Relaxed structures from a DFT study of an In vacancy near the interface of Al2O3 on cation-terminated In0.5Ga0.5As(001)

They can include metastable forms and reference structures, such as a clean host or a free molecule. Learned potentials proposed many of the starting structures, and made any amorphous part.

A periodic cell (Al58As48Ga28H2In27O98, charge +3), relaxed in r2SCAN:
261
Lattice="11.849 0 0 0 11.7451 0 0.4268 0.5867 31.418" pbc="T T T"
In 0.464 0.137 0.04
In 6.539 5.625 0.015
Ga 9.111 3.135 0.112
O 7.884 10.601 0.142
Ga 2.634 3.326 0.232
In 11.466 6.565 0.273
In 6.144 0.06 0.47
Ga 8.985 9.278 0.832
Ga 2.922 9.176 0.863
As 4.385 4.735 1.543
As 7.676 1.8 1.691
As 10.285 4.691 1.707
As 1.564 7.465 1.841
As 7.55 7.463 1.773
As 1.679 1.696 1.873
As 10.576 10.774 1.894
As 4.442 10.627 2.042
In 5.944 3.263 3.079
Ga 9.063 0.356 3.246
In 0.05 3.211 3.218
Ga 3.106 6.079 3.206
Ga 8.913 6.068 3.258
In 6.021 8.955 3.315
In 0.106 9.106 3.326
Ga 3.011 0.348 3.411
As 4.47 1.808 4.723
As 7.562 4.599 4.701
As 1.699 4.678 4.714
As 10.32 7.571 4.697
As 7.689 10.527 4.656
As 10.354 1.751 4.817
As 4.344 7.569 4.758
As 1.714 10.523 4.816
In 6.075 0.258 6.11
Ga 3.036 3.191 6.186
Ga 8.97 3.217 6.212
In 5.985 6.091 6.159
In 0.132 6.234 6.235
Ga 8.985 9.025 6.189
In 11.913 0.156 6.317
Ga 3.067 9.09 6.276
As 7.636 1.7 7.633
As 4.394 4.651 7.636
As 10.357 4.703 7.623
As 7.572 7.576 7.6
As 4.482 10.578 7.615
As 1.707 1.699 7.653
As 1.66 7.77 7.803
As 10.346 10.327 7.808
Ga 8.986 0.203 9.126
In 6.02 3.177 9.099
In 11.944 3.197 9.084
Ga 3.041 6.157 9.095
Ga 9.032 6.214 9.082
In 6.012 9.061 9.087
Ga 3.028 11.914 9.135
As 1.562 10.239 10.212
As 10.412 7.853 10.296
As 4.396 1.711 10.544
As 10.366 1.697 10.544
As 1.663 4.701 10.546
As 7.679 4.671 10.493
As 4.451 7.549 10.545
As 7.561 10.55 10.568
In 11.905 6.285 11.911
Ga 2.967 9.027 11.856
Ga 8.971 9.038 11.935
In 11.999 11.827 11.858
Ga 3.025 3.191 11.979
Ga 9.031 3.231 11.99
In 6.109 6.117 11.994
In 6.034 0.315 12.054
As 4.342 10.481 13.28
As 1.63 1.707 13.379
As 4.486 4.618 13.382
As 10.313 10.493 13.386
As 7.656 1.823 13.464
As 10.356 4.736 13.456
As 7.63 7.617 13.484
As 1.665 7.65 13.481
Ga 3.03 11.93 14.748
Ga 3.148 6.116 14.786
Ga 9.017 0.278 14.863
In 5.935 9.125 14.862
In 11.819 3.112 14.971
In 6.016 3.216 15.005
Ga 9.009 6.15 15.028
In 11.78 9.004 14.991
As 4.595 1.363 16.24
As 1.997 4.403 16.156
As 1.577 10.632 16.222
As 7.401 10.79 16.231
As 4.448 7.542 16.363
As 10.384 1.524 16.508
As 7.686 4.576 16.503
As 10.327 7.544 16.595
Ga 2.868 9.036 17.523
Ga 8.738 9.165 17.5
Ga 3.191 2.684 17.648
In 6.451 6.487 17.765
Ga 8.911 2.817 18.001
In 0.502 0.401 18.089
In 1.647 5.777 18.225
O 1.488 7.846 18.176
In 6.137 0.389 18.363
O 7.363 8.223 18.393
O 1.648 2.125 18.585
O 7.879 1.514 18.931
O 4.356 3.374 18.916
H 9.677 3.716 18.997
O 3.075 10.042 18.983
O 8.736 10.234 19.095
O 3.367 6.031 19.512
O 4.358 0.775 19.575
Al 0.916 8.407 19.724
O 5.839 10.384 19.72
O 0.807 4.665 19.779
Al 4.639 4.846 19.791
O 6.063 5.901 19.763
Al 7.261 9.348 19.789
O 11.286 9.299 19.82
O 11.676 11.75 19.991
Al 1.195 2.959 20.091
Al 10.149 10.713 20.14
Al 4.092 10.832 20.131
Al 4.424 2.274 20.613
O 11.885 7.114 20.653
Al 8.041 1.516 20.769
O 11.496 2.545 20.805
O 6.312 2.254 20.892
O 2.287 8.361 20.869
Al 3.142 6.876 21.043
O 9.602 0.557 21.113
O 2.649 2.952 21.089
O 7.206 8.25 21.207
Al 0.485 5.567 21.26
O 4.783 4.065 21.37
Al 6.242 6.742 21.358
O 8.597 3.144 21.503
Al 10.894 8.454 21.456
O 9.497 9.684 21.486
Al 11.445 0.889 21.659
O 3.234 10.655 21.774
Al 10.325 3.329 21.939
Al 6.774 3.714 21.932
O 7.372 11.96 21.927
O 2.169 5.688 21.971
O 4.601 6.958 21.97
O 4.344 1.215 22.176
O 10.958 4.975 22.198
O 1.281 0.959 22.385
Al 3.095 4.106 22.448
O 6.964 5.471 22.358
Al 2.166 9.304 22.402
O 9.838 7.462 22.505
O 0.338 9.157 22.497
Al 6.015 1.097 22.647
Al 8.426 8.627 22.561
Al 8.999 11.501 22.818
Al 2.9 12.119 22.826
O 10.876 11.493 23.054
O 11.044 2.351 23.233
O 6.547 2.717 23.37
Al 10.278 6.076 23.492
O 1.618 3.788 23.596
O 2.877 8.118 23.575
O 4.183 4.774 23.702
O 8.533 10.014 23.741
Al 1.08 2.09 23.798
Al 3.81 6.581 23.839
Al 11.849 10.297 23.842
O 8.855 1.204 23.948
O 7.58 7.727 23.875
O 1.839 10.377 24.042
Al 7.274 6.02 24.063
O 8.962 5.21 24.242
O 6.192 0.483 24.399
O 2.826 1.325 24.357
O 11.766 6.398 24.42
Al 7.356 1.801 24.625
Al 1.192 5.141 24.733
O 5.296 6.826 24.744
Al 10.336 1.693 24.89
Al 2.427 9 25.059
O 12.115 1.465 25.229
O 2.643 5.976 25.248
Al 8.18 8.966 25.152
O 11.043 9.589 25.236
Al 5.062 4.654 25.25
O 6.819 4.798 25.256
O 6.368 9.568 25.437
O 9.486 7.592 25.564
Al 8.561 4.16 25.712
Al 11.421 7.806 25.704
O 10.261 3.375 25.77
Al 3.707 1.479 25.894
Al 5.418 8.172 25.911
Al 6.087 11.247 25.877
O 4.646 3.037 25.98
O 7.849 2.542 26.095
O 1.269 8.345 26.189
O 3.745 8.773 26.188
O 9.766 0.516 26.273
O 1.056 4.328 26.309
O 4.583 11.826 26.565
O 8.615 9.716 26.742
Al 10.303 10.526 26.714
Al 0.752 1.068 26.846
O 4.551 5.371 26.912
Al 2.641 5.125 27.027
O 11.165 6.592 27.045
O 2.406 1.51 27.136
Al 11.435 3.686 27.085
Al 9.399 6.664 27.063
O 6.603 7.482 27.095
O 12.104 11.195 27.071
O 6.955 12.071 27.229
O 8.761 5.045 27.264
Al 8.477 1.278 27.369
Al 2.62 8.127 27.578
Al 4.877 3.68 27.749
O 11.572 2.095 27.88
O 1.944 6.482 27.977
Al 5.622 6.341 28.129
Al 7.66 8.834 28.07
O 3.117 3.831 28.226
O 10.847 9.454 28.23
Al 12.135 6.226 28.438
O 4.193 7.594 28.388
Al 5.426 12.137 28.373
O 4.928 2.118 28.5
O 6.302 4.621 28.479
O 8.888 7.457 28.49
O 6.104 9.718 28.495
O 8.866 2.663 28.561
Al 12.224 10.436 28.627
Al 8.048 4.218 28.724
O 11.764 4.517 28.684
O 1.975 9.548 28.692
Al 3.095 1.973 28.767
O 9.238 12.04 28.818
Al 10.527 1.453 29.214
O 3.722 11.925 29.169
Al 5.204 8.573 29.446
Al 10.023 8.468 29.478
O 8.471 9.49 29.567
O 11.461 7.18 29.693
O 11.748 11.8 29.724
O 6.178 7.106 29.767
Al 3.034 10.49 29.772
Al 8.073 11.15 29.787
O 6.528 12.045 29.854
O 1.747 2.165 29.959
Al 0.636 3.558 30.015
O 8.339 4.738 30.457
O 10.901 2.694 30.586
O 4.182 9.388 30.6
H 4.141 3.293 30.715
O 1.466 4.679 31.088
O 10.473 8.773 31.22
O 2.155 10.805 31.272

A periodic cell (Al58As48Ga28H2In27O98, charge +2, net moment 1 μB), relaxed in r2SCAN:
261
Lattice="11.849 0 0 0 11.7451 0 0.4268 0.5867 31.418" pbc="T T T"
In 0.476 0.122 0.034
In 6.523 5.598 0.006
Ga 9.105 3.113 0.084
O 7.853 10.573 0.133
Ga 2.64 3.301 0.237
In 11.45 6.569 0.267
In 6.123 0.049 0.45
Ga 8.957 9.255 0.828
Ga 2.922 9.168 0.857
As 4.374 4.736 1.531
As 7.643 1.803 1.655
As 10.279 4.667 1.662
As 1.557 7.465 1.834
As 7.51 7.455 1.75
As 10.542 10.776 1.846
As 1.672 1.666 1.852
As 4.408 10.644 2.037
In 5.915 3.253 3.064
Ga 9.056 0.39 3.183
In 0.053 3.194 3.181
Ga 8.866 6.01 3.178
Ga 3.106 6.082 3.195
In 5.961 8.944 3.276
In 0.111 9.156 3.271
Ga 2.976 0.354 3.435
As 10.351 7.51 4.574
As 7.633 10.577 4.609
As 4.464 1.802 4.737
As 7.514 4.623 4.69
As 1.691 4.66 4.68
As 10.315 1.778 4.776
As 4.302 7.598 4.779
As 1.621 10.569 4.858
Ga 8.71 8.772 5.788
In 6.015 0.235 6.154
Ga 3.035 3.211 6.175
Ga 8.948 3.25 6.153
In 5.969 6.125 6.162
In 0.1 6.155 6.162
Ga 2.991 9.114 6.243
In 11.73 0.151 6.372
As 1.649 1.721 7.614
As 7.588 1.768 7.622
As 10.348 4.68 7.615
As 7.61 7.637 7.629
As 4.408 10.562 7.649
As 4.362 4.709 7.66
As 1.606 7.673 7.774
As 11.899 9.214 8.975
Ga 3.02 0.29 9.071
In 0.129 3.244 9.085
In 5.993 3.27 9.132
Ga 9.071 6.204 9.052
In 6.005 9.122 9.103
Ga 3.055 6.163 9.177
Ga 8.774 0.612 9.379
As 7.678 4.76 10.542
As 10.527 7.701 10.492
As 1.613 10.44 10.486
As 4.413 1.73 10.565
As 10.42 1.817 10.648
As 1.695 4.702 10.592
As 4.48 7.586 10.588
As 7.667 10.551 10.551
Ga 3.068 3.23 12.017
Ga 3.027 9 11.982
Ga 9.069 9.097 12.018
In 6.071 0.332 12.053
Ga 9.008 3.32 12.068
In 0.166 6.18 12.107
In 6.094 6.157 12.109
In 11.952 11.96 12.084
As 4.398 10.519 13.328
As 1.675 1.813 13.459
As 7.652 1.854 13.494
As 4.446 4.668 13.492
As 7.725 7.633 13.536
As 10.345 10.511 13.539
As 10.398 4.714 13.559
As 1.703 7.67 13.591
Ga 3.102 0.294 14.751
Ga 9.005 0.333 14.912
In 6.024 9.165 14.876
In 5.99 3.221 15.046
Ga 3.097 6.134 14.958
In 11.96 3.233 15.107
Ga 9.055 6.123 15.093
In 11.837 9.015 15.121
As 1.648 10.73 16.212
As 4.523 1.479 16.335
As 7.472 10.797 16.3
As 4.543 7.588 16.372
As 10.398 1.606 16.499
As 7.683 4.579 16.526
As 1.801 4.722 16.486
As 10.41 7.465 16.714
Ga 2.941 9.078 17.415
Ga 8.779 9.149 17.501
Ga 3.094 2.917 17.635
In 6.451 6.468 17.81
In 0.456 0.494 18.036
Ga 8.908 2.837 18.02
O 1.552 8.036 18.134
In 6.108 0.412 18.314
In 0.571 6.201 18.343
O 7.4 8.199 18.384
O 1.639 2.144 18.576
O 7.883 1.513 18.922
O 4.366 3.351 18.929
H 9.674 3.739 19.018
O 2.849 10.044 19.082
O 8.774 10.204 19.109
O 3.376 6.035 19.501
O 4.35 0.724 19.588
Al 1.384 9.011 19.585
O 5.765 10.288 19.665
O 0.761 4.63 19.769
Al 4.596 4.857 19.783
O 6.084 5.856 19.784
Al 7.257 9.325 19.768
O 11.53 9.35 19.821
O 11.694 11.779 19.954
Al 1.183 2.961 20.077
Al 10.223 10.66 20.129
Al 4.071 10.81 20.151
O 11.832 6.967 20.458
Al 4.41 2.262 20.58
Al 8.051 1.486 20.754
O 11.494 2.514 20.813
O 6.31 2.212 20.888
O 2.299 8.335 20.938
Al 3.128 6.826 20.996
O 9.611 0.5 21.114
O 2.638 2.938 21.083
O 7.227 8.226 21.19
Al 0.495 5.522 21.257
Al 11.04 8.349 21.327
O 4.788 4.036 21.364
Al 6.234 6.729 21.362
O 9.619 9.544 21.394
O 8.602 3.108 21.496
Al 11.456 0.864 21.647
O 3.229 10.626 21.795
Al 10.329 3.297 21.942
Al 6.744 3.698 21.906
O 7.379 11.932 21.916
O 2.161 5.67 21.992
O 4.584 6.936 21.979
O 4.341 1.201 22.165
O 10.995 4.918 22.234
O 1.287 0.931 22.384
Al 3.104 4.085 22.437
O 6.963 5.448 22.351
O 9.935 7.398 22.461
Al 8.532 8.559 22.492
O 0.372 9.059 22.512
Al 2.191 9.255 22.467
Al 6.019 1.09 22.613
Al 9.012 11.5 22.811
Al 2.909 12.11 22.819
O 10.894 11.444 23.03
O 11.045 2.311 23.238
O 6.553 2.701 23.354
Al 10.312 6.039 23.49
O 1.638 3.751 23.603
O 2.915 8.101 23.63
O 4.196 4.751 23.693
O 8.587 9.967 23.666
Al 1.083 2.062 23.793
Al 3.841 6.56 23.801
O 7.638 7.691 23.825
Al 11.839 10.225 23.814
O 8.863 1.174 23.953
Al 7.304 5.991 24.042
O 1.826 10.335 24.064
O 8.983 5.177 24.235
O 6.197 0.465 24.379
O 2.833 1.29 24.357
O 11.79 6.365 24.437
Al 7.356 1.785 24.607
Al 1.218 5.11 24.727
O 5.319 6.805 24.731
Al 10.345 1.673 24.895
Al 8.207 8.94 25.093
Al 2.437 8.982 25.095
O 12.123 1.451 25.233
Al 5.072 4.649 25.24
O 6.833 4.782 25.247
O 11.053 9.552 25.235
O 2.668 5.939 25.253
O 6.386 9.544 25.395
O 9.502 7.56 25.549
Al 8.567 4.138 25.704
Al 11.437 7.769 25.701
O 10.265 3.35 25.776
Al 3.722 1.462 25.883
Al 5.429 8.155 25.888
Al 6.103 11.223 25.853
O 4.657 3.025 25.97
O 7.854 2.518 26.081
O 1.279 8.315 26.215
O 3.763 8.753 26.217
O 9.779 0.493 26.276
O 1.065 4.304 26.311
O 4.599 11.803 26.549
O 8.622 9.691 26.699
Al 10.314 10.498 26.696
Al 0.767 1.044 26.84
O 4.564 5.357 26.91
Al 2.651 5.104 27.018
Al 9.405 6.643 27.05
O 11.169 6.566 27.049
O 2.421 1.489 27.126
Al 11.446 3.662 27.082
O 6.595 7.471 27.09
O 12.122 11.17 27.062
O 6.969 12.043 27.213
O 8.759 5.029 27.255
Al 8.483 1.262 27.362
Al 2.629 8.094 27.596
Al 4.887 3.662 27.738
O 11.584 2.07 27.878
O 1.951 6.449 27.986
Al 7.66 8.823 28.036
Al 5.623 6.328 28.127
O 3.131 3.81 28.219
O 10.845 9.443 28.221
Al 5.429 12.108 28.349
Al 12.139 6.203 28.439
O 4.191 7.562 28.418
O 4.939 2.094 28.481
O 8.856 2.65 28.549
O 6.301 4.607 28.481
O 8.889 7.446 28.469
O 6.097 9.707 28.469
Al 12.233 10.412 28.617
Al 8.046 4.204 28.711
O 11.764 4.495 28.685
O 1.981 9.521 28.697
Al 3.106 1.956 28.755
O 9.24 12.03 28.823
Al 10.548 1.418 29.21
O 3.727 11.905 29.155
Al 5.216 8.562 29.441
Al 10.015 8.456 29.461
O 8.464 9.48 29.536
O 11.466 7.175 29.683
O 11.759 11.774 29.716
O 6.199 7.101 29.758
Al 3.042 10.472 29.764
Al 8.068 11.136 29.776
O 6.521 12.027 29.837
O 1.754 2.144 29.941
Al 0.644 3.535 30.009
O 8.337 4.729 30.442
O 10.905 2.666 30.576
O 4.2 9.383 30.6
H 4.15 3.265 30.723
O 1.472 4.651 31.086
O 10.449 8.759 31.207
O 2.152 10.782 31.258

A periodic cell (Al58As48Ga28H2In27O98, charge +1), relaxed in r2SCAN:
261
Lattice="11.849 0 0 0 11.7451 0 0.4268 0.5867 31.418" pbc="T T T"
In 6.496 5.611 0.025
In 0.457 0.124 0.062
Ga 9.075 3.115 0.098
O 7.806 10.57 0.166
Ga 2.636 3.3 0.282
In 11.406 6.602 0.299
In 6.064 0.039 0.489
Ga 2.893 9.174 0.878
Ga 8.923 9.261 0.866
As 4.343 4.752 1.543
As 7.608 1.799 1.664
As 10.251 4.672 1.668
As 7.468 7.47 1.768
As 1.638 1.662 1.885
As 1.514 7.496 1.875
As 10.52 10.775 1.865
As 4.329 10.658 2.104
In 5.868 3.244 3.076
Ga 9.04 0.397 3.206
In 11.865 3.194 3.206
Ga 8.829 6.014 3.183
Ga 3.067 6.096 3.218
In 5.916 8.956 3.306
In 0.088 9.194 3.35
Ga 2.841 0.336 3.551
As 10.326 7.496 4.581
As 7.611 10.572 4.621
As 4.418 1.786 4.746
As 7.455 4.65 4.676
As 1.669 4.658 4.69
As 10.291 1.787 4.791
As 4.239 7.628 4.8
As 1.413 10.64 5.071
Ga 8.664 8.737 5.785
Ga 8.868 3.245 6.119
In 6.018 0.27 6.174
Ga 3.004 3.196 6.192
In 5.914 6.135 6.169
In 11.922 6.138 6.185
Ga 2.925 9.148 6.285
In 11.401 0.23 6.716
As 1.624 1.703 7.625
As 7.618 1.756 7.622
As 10.346 4.623 7.606
As 7.593 7.602 7.631
As 4.37 4.665 7.667
As 4.429 10.546 7.656
As 1.624 7.62 7.794
Ga 9.348 0.386 8.787
Ga 9.09 6.164 9.026
As 11.932 9.137 9.006
Ga 3.028 0.273 9.056
In 6.037 3.224 9.114
In 0.169 3.25 9.14
In 6.086 9.161 9.136
Ga 3.107 6.146 9.178
As 7.877 10.638 10.358
As 7.695 4.739 10.531
As 10.552 7.646 10.496
As 1.636 10.414 10.493
As 4.441 1.702 10.551
As 10.413 1.768 10.568
As 1.753 4.707 10.613
As 4.525 7.595 10.572
In 6.211 0.291 11.908
Ga 9.075 9.121 11.924
In 11.961 0.238 12.032
Ga 3.113 3.205 12.013
Ga 9.044 3.259 12.002
Ga 3.075 8.999 11.978
In 0.198 6.157 12.12
In 6.125 6.151 12.09
As 4.491 10.531 13.264
As 1.711 1.788 13.447
As 7.684 1.825 13.46
As 4.482 4.657 13.486
As 10.416 4.671 13.532
As 7.767 7.637 13.497
As 10.371 10.496 13.492
As 1.74 7.666 13.586
Ga 3.165 12.018 14.71
In 6.055 9.149 14.841
Ga 9.034 0.304 14.875
Ga 3.125 6.121 14.946
In 6.031 3.196 15.014
Ga 9.084 6.109 15.049
In 11.985 3.209 15.082
In 11.861 9.02 15.086
As 1.689 10.722 16.186
As 4.545 1.478 16.325
As 7.494 10.783 16.282
As 4.568 7.583 16.359
As 10.416 1.584 16.479
As 7.713 4.567 16.506
As 1.816 4.711 16.472
As 10.43 7.461 16.684
Ga 2.956 9.064 17.404
Ga 8.793 9.136 17.485
Ga 3.107 2.912 17.623
In 6.471 6.451 17.793
In 0.477 0.486 18.01
Ga 8.927 2.82 17.999
O 1.569 8.023 18.134
In 6.119 0.402 18.289
In 0.564 6.195 18.314
O 7.421 8.181 18.378
O 1.653 2.136 18.574
O 7.888 1.508 18.916
O 4.37 3.346 18.931
H 9.695 3.707 19.011
O 2.86 10.034 19.079
O 8.785 10.192 19.101
O 3.387 6.033 19.501
O 4.366 0.717 19.591
Al 1.396 9.003 19.578
O 5.774 10.275 19.659
O 0.764 4.629 19.759
Al 4.605 4.854 19.778
O 6.094 5.851 19.778
Al 7.268 9.313 19.753
O 11.545 9.352 19.825
O 11.696 11.782 19.935
Al 1.191 2.96 20.068
Al 10.231 10.655 20.117
Al 4.082 10.804 20.145
O 11.832 6.966 20.456
Al 4.418 2.26 20.573
Al 8.056 1.488 20.744
O 11.507 2.513 20.821
O 6.316 2.215 20.888
O 2.303 8.333 20.941
Al 3.134 6.824 20.993
O 9.618 0.499 21.108
O 2.641 2.938 21.083
Al 0.498 5.52 21.245
O 7.234 8.223 21.184
Al 11.047 8.348 21.326
O 4.793 4.038 21.365
Al 6.237 6.728 21.354
O 9.627 9.542 21.389
O 8.61 3.107 21.495
Al 11.466 0.854 21.627
O 3.233 10.63 21.794
Al 10.337 3.294 21.945
Al 6.75 3.7 21.903
O 7.387 11.939 21.918
O 2.163 5.669 21.988
O 4.589 6.939 21.979
O 4.347 1.208 22.168
O 11 4.918 22.23
O 6.968 5.45 22.35
O 1.288 0.932 22.384
Al 3.106 4.085 22.436
O 9.937 7.399 22.464
Al 8.535 8.561 22.488
O 0.374 9.056 22.517
Al 2.193 9.258 22.466
Al 6.026 1.095 22.612
Al 9.02 11.504 22.806
Al 2.913 12.118 22.816
O 10.901 11.444 23.019
O 11.045 2.326 23.255
O 6.563 2.704 23.354
Al 10.315 6.035 23.487
O 1.639 3.752 23.608
O 2.915 8.104 23.632
O 4.196 4.757 23.694
O 8.589 9.97 23.661
Al 1.073 2.064 23.794
Al 3.838 6.564 23.8
O 7.635 7.696 23.824
Al 11.838 10.226 23.815
O 8.872 1.17 23.96
Al 7.308 5.994 24.039
O 1.823 10.335 24.066
O 8.984 5.181 24.238
O 6.203 0.469 24.382
O 2.831 1.294 24.358
O 11.783 6.364 24.447
Al 7.364 1.786 24.605
Al 1.213 5.108 24.733
O 5.309 6.813 24.737
Al 10.342 1.687 24.91
Al 8.201 8.948 25.091
Al 2.43 8.982 25.097
O 12.119 1.452 25.239
Al 5.065 4.666 25.249
O 6.828 4.794 25.249
O 11.046 9.56 25.238
O 2.661 5.942 25.254
O 6.378 9.553 25.395
O 9.493 7.571 25.558
Al 8.561 4.148 25.714
Al 11.427 7.772 25.708
O 10.261 3.363 25.792
Al 3.714 1.473 25.888
Al 5.42 8.165 25.892
Al 6.099 11.235 25.861
O 4.646 3.039 25.976
O 7.851 2.525 26.077
O 1.269 8.319 26.217
O 3.752 8.758 26.223
O 9.771 0.505 26.296
O 1.057 4.309 26.319
O 4.592 11.813 26.549
O 8.61 9.706 26.696
Al 10.306 10.507 26.7
Al 0.759 1.052 26.85
O 4.551 5.37 26.917
Al 2.639 5.113 27.028
O 2.413 1.501 27.131
Al 11.44 3.673 27.101
O 11.157 6.578 27.065
Al 9.392 6.66 27.063
O 6.58 7.485 27.097
O 12.116 11.176 27.069
O 6.96 12.054 27.227
O 8.741 5.048 27.261
Al 8.472 1.28 27.381
Al 2.618 8.103 27.604
Al 4.873 3.671 27.747
O 11.571 2.075 27.885
O 1.936 6.459 27.992
Al 7.641 8.848 28.038
Al 5.607 6.343 28.138
O 3.12 3.821 28.229
O 10.829 9.458 28.228
O 4.174 7.573 28.431
Al 5.417 12.111 28.363
O 4.925 2.099 28.484
O 8.825 2.675 28.546
O 6.282 4.622 28.489
Al 12.126 6.218 28.462
O 8.871 7.469 28.476
O 6.067 9.721 28.465
Al 12.223 10.418 28.626
Al 8.026 4.225 28.723
O 11.762 4.505 28.702
O 1.971 9.528 28.703
Al 3.091 1.964 28.767
O 9.22 12.06 28.857
Al 10.556 1.416 29.23
O 3.711 11.909 29.158
Al 9.991 8.479 29.473
Al 5.2 8.575 29.453
O 8.442 9.511 29.53
O 11.455 7.199 29.7
O 11.752 11.775 29.726
O 6.187 7.117 29.765
Al 3.028 10.479 29.778
Al 8.049 11.162 29.81
O 1.731 2.141 29.941
O 6.491 12.032 29.862
Al 0.635 3.539 30.034
O 8.316 4.746 30.451
O 10.888 2.673 30.582
O 4.187 9.394 30.617
H 4.122 3.226 30.76
O 1.47 4.642 31.11
O 10.404 8.772 31.219
O 2.131 10.785 31.262
